formula	system	theory	remark	ZPVE correction to ΔE_coads of the two molecules in the pre-reaction state [eV]
amorphous Si3N4 with 4.3 NH2 and 4.3 NH per nm²	etch step (*N)2(*NH)Si(NH2) + HF(g) + H2O(g) → (*N)2(*NH)SiF + H2O(g) + NH3(g) (HF replacing NH2, with H2O as the proton's relay), at the Si that starts bonded to N at 1.71, N at 1.71, N at 1.81 and N at 1.85 Å, whose 1.71 Å bond breaks, 1.16 nm² cell	r²SCAN+rVV10	one patch of a glass that a learned potential made; one site of one small amorphous model; the surface is metastable, as it has a lower form	0.19